Compound; Case; Method; Remark; E(+3/+2) − EV, with EV of amorphous In₂O₃ [eV]; E(+2/+1) − EV, with EV of amorphous In₂O₃ [eV]
Si_In near the a-HfO₂/a-In₂O₃ interface; a-In₂O₃ side of interface 1, d = 3.1 Å; HSE06; "one site in one model; a metastable level; the glass itself may hold the carrier; includes a wider rearrangement of the stack; this method missed its lab check"; 2.03; 0.67